Calculated properties

| Compound | Space group | Case | Method | Remark | Result |
|---|---|---|---|---|---|
| interstitial nitrogen just below the aluminum-terminated (100) surface of NiAl | - | 1.5 N atoms/nm², most stable site up to 2.15 Å deep | RPBE on rescaled rev-vdW-DF2 geometries | the same calculation in rev-vdW-DF2 missed its lab check on pure metals | energy relative to the adsorbed state N* 2.08 eV |
| hexagonal wurtzite CdS (P6₃mc) containing 2.8×10²⁰ In per cm³ on Cd sites, 1.39% of them | - | periodic array of neutral dopants, at the undoped r2SCAN+rVV10 lattice, site symmetry 3m | r2SCAN | not checked against measurements | mean In nearest-neighbour bond length 2.492 angstrom; minimum nearest-neighbour distance of In 2.491 angstrom; longest In nearest-neighbor bond length 2.495 angstrom; displacement of the In atom from its ideal lattice site 0.00 angstrom; average nearest-neighbor distance of the replaced atom in the undoped crystal 2.534 angstrom |
| Ni2Al3 | P-3m1, No. 164 | D513 structure, in tension along [10-10], other stresses relaxed | r2SCAN | - | smallest Christoffel matrix eigenvalue ρv² over all directions at 15% tensile strain 18.2 GPa |
| a-Si2N2O (1.7 NH2 nm⁻², 3.4 OH nm⁻², 3.4 NH nm⁻²) | - | etch step (*NH)(*O)SiF2 + HF(g) → (*NH)SiF3 + *OH (HF breaking the Si-O back bond, with a neighbouring group of the surface as the proton's relay; once the site has reacted with 1 HF), at the Si that starts bonded to F at 1.58, F at 1.60, O at 1.62 and N at 1.68 Å, whose 1.62 Å bond breaks, 1.18 nm² cell | RPBE//r²SCAN+rVV10 | not checked against measurements; one patch of a glass that a learned potential made; one site of one small amorphous model; the surface is metastable, as it has a lower form | E_ads of the reactant (negative if bound) -0.67 eV; product energy relative to the separated reactants at the best site found -0.83 eV |
| amorphous Ga-Zn mixed oxide with a molar Ga-to-Zn ratio of 1:5 | - | O atom (bonded to 4 Zn at 2.01 to 2.06 Å), defect-free, quenched sample 4 | r2SCAN | such values missed their lab check; a learned potential made the glass | NQCC C_Q for ¹⁷O -1.93 MHz; electric-field-gradient (EFG) asymmetry η 0.66 |
| palladium | Fm-3m, No. 225 | interstitial Ar atom (Ar_i), another low site, Ar takes a site of Pd and pushes that atom out, Ar next to 13 Pd, host Pd displaced off the lattice sites, 0.06 Å from the nearest ideal Pd site | r2SCAN | run without spin, though r2SCAN would give the crystal moments | q_Bader(Ar) -0.06 e; V_Bader(Ar) 15.3 Å3 |
| TiN (100) surface, bare before adsorption, with 16.8 × 10¹⁴ S atoms/cm² adsorbed | - | 0.71 nm² cell | r²SCAN+rVV10 | a rebuilt layer, which a real surface needn't reach; the slab may be too thin | E_vac − E_F 4.91 eV; work function change relative to the unmodified surface 2.11 eV |
| one extra Ag atom in phosphosilicate glass whose P:Si atomic ratio is 1:8 | - | charge +1, mean over cells' lowest sites | r2SCAN | the glass is a bond-switching model | QTAIM charge of Ag 0.77 e; total magnetization 0.0 Bohr magnetons |
| GaN(0001) with 75 % Cl coverage relative to top-layer Ga | - | etch step *GaCl + *N + HF(g) + HF(g) → *GaCl-F + *N-H + HF(g), where F is shared with Ga and Ga (HF splitting its H-F bond over GaCl and N, with a second HF as the proton's relay), at a site where one N atom starts bonded to Ga at 1.93, Ga at 1.94, Ga at 1.95, Ga at 1.98 Å, 1.05 nm² cell | rev-vdW-DF2//r²SCAN+rVV10 | not checked against measurements; other bonds change too; the polar slab has an unscreened field; the product isn't quite the equation's | ΔE (separated reactants → separated products) 0.79 eV; reaction energy to the adsorbed products, referenced to the separated reactants, excluding desorption 0.71 eV |
| one Se atom on free-standing graphene with a divacancy rebuilt as three pentagons and three heptagons | - | - | r²SCAN+rVV10 | barely checked against measurements | energy released on binding the free atom at its most stable site 1.37 eV |
| molybdenum monophosphide | P-6m2, No. 187 | interstitial O diffusion, at the highest saddle for diffusion in three dimensions, O next to 1 P and 1 Mo | r2SCAN | - | closest O-P contact 1.59 angstrom; closest O-Mo contact 1.98 angstrom; distance between the O atom and the closest P site of the perfect lattice 1.26 angstrom; O hop length 2.26 angstrom |
| gaseous BHF2 | - | name: difluoroborane | binary-encounter-Bethe (BEB) theory on G0W0 levels//ωB97X-D3(BJ) | not checked against measurements | total electron-impact ionization cross section Q_ion(200 eV) 3.75 Å²; total electron-impact ionization cross section Q_ion(500 eV) 2.47 Å²; total electron-impact ionization cross section Q_ion(1000 eV) 1.57 Å² |
| bare Ge(111), with adatoms and rest atoms (2×2) | - | etch step CH3Cl(g) → CH3 (on 1 Ge) + Cl (on 1 Ge) (CH3Cl breaking its C-Cl bond), 1.66 nm² cell | r²SCAN+rVV10 | - | chlorine–carbon separation in the transition state for the bond that breaks 2.19 angstrom; transition-state imaginary frequency ν‡ (lower limit) 432 cm^-1 |
| Mo/o-Hf0.5Zr0.5O2/Mo stack in short circuit ((001)-oriented Pca2_1 film, (110)-oriented metal) | - | 8 cation planes thick, ordered alloy, bcc Mo strained to fit the film, abrupt single-domain model, polarization counted from cubic fluorite, with Zn in place of all the outermost cations and 1 O removed for each outermost cation at its top interface | PBEsol with a finer k-mesh on r²SCAN+rVV10 geometries | not checked against measurements | energy asymmetry between the polar states, E(P_up) − E(P_down) -0.69 J m⁻² |
| Si(100)-(2×1), with one OH and one H on each dimer, and every OH on the same side of the row | - | Cl atom (bonded to Nb; Cl-Nb 2.27 Å) of intact adsorbed NbCl5, coverage 0.85 per nm² | r²SCAN+rVV10 | the surface is metastable, as it has a lower form | vertical offset Δz from the highest non-H atom of the pre-adsorption surface 3.8 angstrom |
| glassy In2O3 | - | O atom (bonded to 4 In; 3.45 Å from the defect) at an O vacancy with one H 3.3 Å away (charge -1; as H on metal; the missing O was bonded to 3 In; the metals nearest to the vacant site are In at 1.4 Å, In at 1.9 Å, In at 2.3 Å, In at 3.1 Å and In at 3.8 Å) | r2SCAN | not checked against measurements; a learned potential made the glass; metals trap two of the electrons, and in HSE06 such forms are almost never as stable as charge +1; without the cell's charged background, about 0.2 eV higher per unit of positive charge; with the core hole its sign may differ | O 1s XPS binding energy shift (initial-state approximation) referenced to the mean of all O sites in the defect-free film 0.11 eV; initial-state ΔBE(O 1s) vs. the same atom without the defect 0.07 eV |
| O2 adsorbed on Al/Cu-terminated η2-CuAl(001) (axes b < c < a) | - | - | r²SCAN+rVV10//rev-vdW-DF2 | the same calculation in rev-vdW-DF2 missed its lab check; some starts fell apart, so it may be short-lived | adsorption energy E_ads (negative = bound) -3.30 eV; formation energy relative to H2O(g) and H2(g) 1.67 eV |
| gaseous Rh(CH3O)2F4 | - | - | PBE0-D3(BJ)//ωB97X-D3(BJ) | the doublet is spin-contaminated, so the true gap may be twice this | energy of the doublet relative to the quartet 7.9 kJ/mol |
| AsH3 adsorbed on bare β-Si3N4(0001) | - | coverage 0.67 per nm², reacted: split into AsH (on N and Si), H (on Si) and H (on N), 2 As-H bonds opened | HSE06-D3//r²SCAN+rVV10 | not checked against measurements; the surface is metastable, as it has a lower form; other products may be lower | reaction energy for chemisorption from the gas, with reaction at the surface (negative = exothermic) -3.97 eV |
| amorphous In-Zn mixed oxide with a molar In-to-Zn ratio of 1:5 | - | O atom (bonded to 2 In and 2 Zn; 3.74 Å from the defect) at interstitial H (charge +1; as a hydroxyl; nearest metals Zn at 2.2 Å, Zn at 2.3 Å, Zn at 2.4 Å, Zn at 2.5 Å and Zn at 2.6 Å) | LAK on r²SCAN geometries | such values missed their lab check; a learned potential made the glass | NQCC C_Q for ¹⁷O 1.89 MHz |
| rs-Al0.75Sc0.25N with 4.17 cation% Zn and 4.17 cation% Hf | - | stress-free, one quasi-random Al32Sc12Hf2Zn2N48 cell | r²SCAN+rVV10 | - | effective coordination number of Al 5.9; mean bond length around Al 2.065 angstrom; effective coordination number of Sc 5.9; mean bond length around Sc 2.162 angstrom; effective coordination number of Zn 5.8; mean bond length around Zn 2.187 angstrom |
| gaseous Hf(SiMe3)(OMe)3 | - | name: trimethoxo(trimethylsilyl)hafnium | G0W0@ωB97X-D3(BJ)//ωB97X-D3(BJ) | not checked against measurements | BE of occupied level 1 (levels counted from the highest, degeneracies grouped) 7.8 eV; BE of occupied level 2 (levels counted from the highest, degeneracies grouped) 10.2 eV; BE of occupied level 3 (levels counted from the highest, degeneracies grouped) 10.3 eV; BE of occupied level 4 (levels counted from the highest, degeneracies grouped) 10.7 eV; BE of occupied level 5 (levels counted from the highest, degeneracies grouped) 11.2 eV; BE of occupied level 6 (levels counted from the highest, degeneracies grouped) 13.1 eV |
| an SnS-type monolayer of SnGeS2 (Ge and S above, Sn and S below) | - | in a form that is relaxed from a start with the two planes slid opposite ways, and the metals close together between the chalcogens, on the polar form's lattice | r²SCAN+rVV10 | not checked against measurements | total energy with respect to the polar structure 143.48 meV per 4-atom cell |
| wurtzite Al0.75Sc0.25N with Si on 2.08% of the cation sites and C on 2.08% of the anion sites | - | stress-free, one quasi-random Al35Sc12SiCN47 cell, lowest unconstrained path found for polarization reversal in 48 formula units | r2SCAN | not checked against measurements | polarization reversal barrier 75.9 meV per formula unit |
| aqueous cleavage of the Si-Si bond of SiH(OSiH3)(SiH3)-SiH3 (a cluster model of silicon's native oxide) by F⁻ with NH4⁺ | - | 3 further explicit waters, etchant at 1 mol/L, its parts already together, associative path | ωB97M-V/SMD//B3LYP-D4 | this method missed its lab check | gas-phase electronic term ΔE‡_gas of the Gibbs energy of activation at 25 °C -1.3 kJ/mol; ΔΔG‡_solv (continuum model, 25 °C) 30.9 kJ/mol; contribution of the zero-point energy change to the free energy of activation at 25 °C -10.4 kJ/mol; ΔH_therm contribution to ΔG‡(25 °C) 0.4 kJ/mol; -TΔS term in the Gibbs free energy barrier at 25 °C 53.5 kJ/mol |
| Pd2Al3 | P-3m1, No. 164 | vacancy–O defect pair (v_Al–O_i), vacancy on the 2d Al site | PBEsol + defect scattering theory | not checked against measurements; only metastable, as the same atoms are lower as a pair | direction-averaged residual resistivity per atomic percent in the dilute limit 26.1 μΩ cm per at.% |
| perovskite-phase SrHfO3 with Sn occupying 4 of the Hf sites in 8 formula units | - | one quasi-random cell, stress-free, space group P-1 | PBEsol | not checked against measurements | wavenumber of the lowest-lying optic mode at the Brillouin-zone centre (40-atom cell, no LO–TO splitting) 69 cm^-1; ω_max(Γ) (optical modes, 40-atom cell, no LO-TO splitting) 799 cm^-1 |
| aqueous cleavage of the Zn-O bond of Zn(OH)(H2O)2-OZn(OH)(H2O)2 (a cluster model of an oxide of In, Ga, Zn or Sn, such as IGZO or ITO) by acetic acid | - | 3 further explicit waters, etchant at 1 mol/L, a path on which the metal first binds the new group | ωB97M-V/SMD//B3LYP-D4 | this method missed its lab check; includes the metal's uptake of water; the metal may hold too few waters; forms with a further bridge, which can be much lower, were left out | complexation free energy at 25 °C (reactant complex minus separated reactants) -30.4 kJ/mol; Gibbs free energy change from the separated reactants to the bond-intact intermediate bearing a new non-water ligand on the metal center at 25 °C -46.5 kJ/mol |
| gaseous YH(tBu)2⁺ | - | doublet, rearranged, cation of: bis(tert-butyl)hydridoyttrium | ωB97X-D3(BJ) | - | Y partial atomic charge (Hirshfeld) 0.72 e; Hirshfeld spin on Y 0.12 |
| Ru in place of one Si atom 3.4 Å below the Si/Ti-terminated TiSi(210) surface | - | axes b < c < a | rev-vdW-DF2 | - | Δz of Ru from the topmost clean-surface atoms (positive outward) -3.37 angstrom; Ru displacement from the ideal lattice site 0.14 angstrom; Ru–Si NN distance 2.43 angstrom; Ru–Ti NN distance 2.47 angstrom; Bader net atomic charge Q(Ru) -1.58 e; max. host atom displacement 0.11 angstrom |
| (110) surface of NiF2 | - | reaction Ni* + 2 F* + CH3OH(g) → Ni vacancy + NiF(OCH3)(g) + HF(g) at a top Ni atom (originally bonded to 5 F), 1.20 nm² cell | r²SCAN+rVV10 | this method missed its lab check on which materials etch | energy change of the overall reaction per etched atom 5.67 eV |
| GaMe3 adsorbed on bare anatase TiO2(001) | - | coverage 0.78 per nm², intact | r²SCAN+rVV10 | partly dissociated, with a bond stretched by over 18%; the real surface's reconstruction is left out; the surface is metastable, as it has a lower form; a bond of the surface opens | deformation energy of the substrate 1.33 eV; molecular deformation energy on adsorption 2.38 eV; interaction energy between the deformed adsorbate and the deformed surface -5.49 eV; ΔE_c,nl on adsorption (nonlocal dispersion term) -0.26 eV |